PBEsol ΔSCF on r2SCAN+rVV10 geometries gives a surface Hf atom (bonded to 6 O; 0.8 Å below the adsorbate-free surface's top heavy atom) beside intact adsorbed SiMe3(NHSiMe3) on HfO₂(001) (monoclinic, clean surface) (coverage 0.95 per nm²) (remark: its lab check passed, but had no case like this; the surface is metastable, as it has a lower form; at best metastable, as a reacted form is lower; a bond of the surface opens; less sure for a transition metal in a compound) a core-level Hf 4f7/2 binding-energy shift (relative to the substrate's own line) of -0.23 eV.